DFT results

1. Si-doped monoclinic Hf$_{0.25}$Zr$_{0.75}$O$_{2}$ (P21/c) with 3.12% of cation sites substituted, relaxed lattice parameters and positions (zero stress), one Zr$_{24}$Hf$_{7}$SiO$_{64}$ SQS, no configurational averaging: r2SCAN+rVV10 Born effective charge Z* of Si (average) 3.91 e, Born effective charge Z* of Zr (average) 5.26 e, Born effective charge Z* of Hf (average) 5.22 e, Born effective charge Z* of O (average) -2.60 e
2. Si/Sn co-substituted Pca2₁ HfO$_{2}$ (Si on 6.25% of cation sites, Sn on 6.25% of cation sites), relaxed lattice parameters and positions (zero stress), one Hf$_{28}$Si$_{2}$Sn$_{2}$O$_{64}$ SQS, no configurational averaging: r2SCAN+rVV10 (remark: the polar phase is strongly distorted) Born effective charge Z* of Si (average) 4.25 e, Born effective charge Z* of Hf (average) 5.17 e, Born effective charge Z* of Sn (average) 4.42 e, Born effective charge Z* of O (average) -2.53 e